* Pt2Ru3V3 (Pmmm, orthorhombic): r2SCAN elastic stiffness C44 213 GPa, elastic stiffness C55 160 GPa, elastic stiffness C66 174 GPa
* Fe2Ni5Zn (I4/mmm): r2SCAN elastic stiffness C11 240 GPa, elastic stiffness C12 159 GPa, elastic stiffness C13 160 GPa, elastic stiffness C33 265 GPa, elastic stiffness C44 121 GPa, elastic stiffness C66 120 GPa
* RhSc5 (C2/m, monoclinic): r2SCAN elastic stiffness C44 41.5 GPa, elastic stiffness C55 35.5 GPa, elastic stiffness C66 39.2 GPa, elastic stiffness C15 -3.7 GPa, elastic stiffness C25 -12.1 GPa, elastic stiffness C35 11.2 GPa
* Sr2BaTeO6 (P2_1/c, monoclinic): r2SCAN elastic stiffness C44 41.8 GPa, elastic stiffness C55 47.4 GPa, elastic stiffness C66 44.2 GPa, elastic stiffness C15 -2.0 GPa, elastic stiffness C25 -13.6 GPa, elastic stiffness C35 16.8 GPa
* Zn2NiLa (Cmcm, orthorhombic): r2SCAN elastic stiffness C11 127 GPa, elastic stiffness C12 54.6 GPa, elastic stiffness C13 89.0 GPa, elastic stiffness C22 108 GPa, elastic stiffness C23 49.3 GPa, elastic stiffness C33 103 GPa
* Rh4NiSr2As3 (P-4m2, tetragonal): r2SCAN elastic stiffness C11 174 GPa, elastic stiffness C12 94.8 GPa, elastic stiffness C13 103 GPa, elastic stiffness C33 183 GPa, elastic stiffness C44 55.3 GPa, elastic stiffness C66 47.0 GPa
* Co7Ge (Pmm2, orthorhombic): r2SCAN elastic stiffness C44 65.1 GPa, elastic stiffness C55 83.0 GPa, elastic stiffness C66 72.2 GPa
* KNbS4 (C2/c): r²SCAN+rVV10 elastic stiffness C11 40.7 GPa, elastic stiffness C12 7.4 GPa, elastic stiffness C13 10.4 GPa, elastic stiffness C22 12.3 GPa, elastic stiffness C23 10.2 GPa, elastic stiffness C33 65.2 GPa
* La6Mg23Si (Fm-3m): r2SCAN elastic stiffness C11 56.0 GPa, elastic stiffness C12 31.4 GPa, elastic stiffness C44 30.5 GPa
* AgBSe2 (Pna2_1, orthorhombic): r2SCAN elastic stiffness C11 106 GPa, elastic stiffness C12 65.0 GPa, elastic stiffness C13 57.2 GPa, elastic stiffness C22 122 GPa, elastic stiffness C23 60.7 GPa, elastic stiffness C33 116 GPa
* CaNaBr3 (R-3, rhombohedral): r²SCAN+rVV10 elastic stiffness C15 -0.1 GPa
* RhKF6 (R-3, rhombohedral): r2SCAN elastic stiffness C15 -0.3 GPa
* MnGaAl (Amm2): r2SCAN elastic stiffness C44 68.1 GPa, elastic stiffness C55 25.4 GPa, elastic stiffness C66 65.5 GPa
* Mg3CuAg4 (I4/mmm): r2SCAN elastic stiffness C11 140 GPa, elastic stiffness C12 25.8 GPa, elastic stiffness C13 73.8 GPa, elastic stiffness C33 93.8 GPa, elastic stiffness C44 53.4 GPa, elastic stiffness C66 7.5 GPa
* NbLi8O6 (P-1, triclinic): r2SCAN elastic stiffness C24 -0.7 GPa, elastic stiffness C25 -23.1 GPa, elastic stiffness C26 -3.7 GPa, elastic stiffness C34 2.5 GPa, elastic stiffness C35 -11.4 GPa, elastic stiffness C36 3.1 GPa
* Ti5C3As2 (R-3m, rhombohedral): r2SCAN elastic stiffness C11 269 GPa, elastic stiffness C12 167 GPa, elastic stiffness C13 138 GPa, elastic stiffness C33 325 GPa, elastic stiffness C44 159 GPa, elastic stiffness C14 0.4 GPa
* SmCu3Fe4O12 (Im-3): r²SCAN+U elastic stiffness C11 348 GPa, elastic stiffness C12 141 GPa, elastic stiffness C44 104 GPa
* La2NbO5 (I4/m): r2SCAN elastic stiffness C11 240 GPa, elastic stiffness C12 87.6 GPa, elastic stiffness C13 77.1 GPa, elastic stiffness C33 199 GPa, elastic stiffness C44 40.6 GPa, elastic stiffness C66 62.9 GPa
* MoTa8 (I4/mmm, tetragonal): r2SCAN elastic stiffness C11 305 GPa, elastic stiffness C12 161 GPa, elastic stiffness C13 161 GPa, elastic stiffness C33 314 GPa, elastic stiffness C44 68.0 GPa, elastic stiffness C66 71.8 GPa
* PtPdGe2 (P2_1/m, monoclinic): r2SCAN elastic stiffness C11 215 GPa, elastic stiffness C12 122 GPa, elastic stiffness C13 107 GPa, elastic stiffness C22 194 GPa, elastic stiffness C23 117 GPa, elastic stiffness C33 208 GPa
* ordered W0.5Mo0.5Se2 (Cmm2, orthorhombic): r²SCAN+rVV10 (remark: elastically unstable) elastic stiffness C11 190 GPa, elastic stiffness C12 17.0 GPa, elastic stiffness C13 43.7 GPa, elastic stiffness C22 42.0 GPa, elastic stiffness C23 6.9 GPa, elastic stiffness C33 190 GPa
* MgCoP2O7 (P-1): r²SCAN+U elastic stiffness C24 -5.2 GPa, elastic stiffness C25 14.7 GPa, elastic stiffness C26 7.4 GPa, elastic stiffness C34 1.1 GPa, elastic stiffness C35 2.5 GPa, elastic stiffness C36 -7.3 GPa
* Ir2NbMg (P4/mmm, tetragonal): r2SCAN elastic stiffness C11 265 GPa, elastic stiffness C12 144 GPa, elastic stiffness C13 137 GPa, elastic stiffness C33 222 GPa, elastic stiffness C44 104 GPa, elastic stiffness C66 94.8 GPa
* W2BiAgO8 (I-4, tetragonal): r2SCAN elastic stiffness C16 14.7 GPa